Co8N in Fm-3m, (111) surface, 8.2 Å film
functional: GGA-PBEsol
magnetic moment: 1.30 μB/atom

Al3BN2P2 in P3m1, (11-20) surface, 8.2 Å film
functional: HSE06
remark: doubtful: it includes the strain energy of another functional's geometry
surface energy: 0.56 J/m2

MoV3Se8 in Pm, neutral B interstitial, 24-atom cell, from the pure elements
functional: rVV10
formation energy: 1.07 eV

orthorhombic intermetallic Ta4W3Mo in Pmmm, no. 47, Pb_Ta defect (next to 4 Mo and 4 W), on 1 of 16 sublattice sites
functional: r²SCAN
substitution energy: 2.52 eV

RuAgCuO4 in Imma, Co substituting for Ru, 1 in 4
functional: HSE06
remark: doubtful
net spin moment of the cell: 7 μB
largest spin moment on one atom: 2.067 μB

rhombohedral intermetallic La2PtAl in R3m, no. 160, (11-20) facet, slab thickness = 11.3 Å
functional: r²SCAN
density of states within about 0.2 eV of the Fermi level: 0.910 states/eV per atom

tetragonal beryllium silver tin sulfide BeAg2SnS4 in I-4, no. 82, Ge_Sn defect, on 1 of 4 sublattice sites
functional: GGA-PBEsol
substitution energy: 0.08 eV

monoclinic scandium bismuth oxide ScBiO4 in P2/c, no. 13, (001) facet, slab thickness = 5.3 Å
functional: r²SCAN
electron affinity: 6.12 eV

rhombohedral sodium cadmium arsenide Na4CdAs2 in R-3m, no. 166
functional: HSE06
theoretical widest gap near the Fermi level: 1.097 eV
theoretical gap between filled and empty levels: 1.097 eV

monoclinic hafnium titanium nitride Hf2TiN3 in P2_1/m, no. 11, O_N defect (next to 5 Hf and 1 Ti), on 1 of 12 sublattice sites
functional: MACE-MPA-0 (machine-learned potential)
substitution energy: -1.37 eV

orthorhombic titanium molybdenum carbide Ti2MoC3 in Pnma, no. 62, Ta_Ti defect (site 1 of 2), on 1 of 16 sublattice sites
functional: r²SCAN
lattice constant a: 6.136 Å
lattice constant b: 4.345 Å
lattice constant c: 9.188 Å
mean distance from the doped site to its 6 nearest neighbours: 2.179 Å
change in volume per atom: 0.576 %

skutterudite Pt4BaGe12
functional: r2SCAN+SOC
density of states within about 0.4 eV of the Fermi level: 0.474 states/eV per atom

triclinic CuS2C2O6F6 in P-1, no. 2, sheet, 2-layer-thick film
functional: r2SCAN+D3(BJ)
magnetic moment: 0.06 μB/atom

Ir4Ni in R-3m, (0001) surface, 10.7 Å film
functional: r2SCAN+rVV10
surface energy: 3.10 J/m2

Sn3S4Se2, neutral V_Sn defect in a sheet, calculated in a cell of 36 atoms
functional: r²SCAN
height between the outermost atoms: 3.990 Å
mean outward shift of the defect site's first shell of neighbours: -0.261 Å
largest shift of a host atom: 0.789 Å

tetragonal strontium magnesium tin silicide SrMg2SnSi in I4mm, no. 107, Ge_Sn defect, on 1 of 5 sublattice sites
functional: r2SCAN+SOC
density of states within about 0.4 eV of the Fermi level: 0.292 states/eV per atom

tetragonal intermetallic FePt4 in I4/m, no. 87, (100) facet, slab thickness = 12.2 Å
functional: PET-OMat-S (machine-learned potential)
surface energy: 2.46 J/m2

tetragonal intermetallic Sr2In in I4/mmm, no. 139
functional: GGA-PBEsol
density of states within about 0.4 eV of the Fermi level: 0.755 states/eV per atom

orthorhombic intermetallic RbKAu2 in Amm2, no. 38
functional: GGA-PBEsol
volume: 33.0 Å³/atom

tetragonal intermetallic MgWRh2 in P4/mmm, no. 123, Ta_W defect, on 1 of 8 sublattice sites
functional: r²SCAN
substitution energy: -1.08 eV

MoWTeS2Se, sheet
functional: CHGNet 0.3.0 (machine-learned potential)
energy of mixing from WMoS3Se and WMoTe3Se as such sheets: 29.43 meV/atom

hR24-WB3
functional: HSE06
density of states within about 0.2 eV of the Fermi level: 0.073 states/eV per atom

trigonal Ti6Si2CF6 in P-31m, no. 162
functional: r2SCAN+D3(BJ)
electron effective mass: 0.91 m_e

tetragonal lanthanum cobalt palladium phosphide LaCoPdP2 in P4/nmm, no. 129, (110) facet, slab thickness = 8.2 Å
functional: LDA
remark: doubtful: it includes the strain energy of another functional's geometry
surface energy: 1.55 J/m2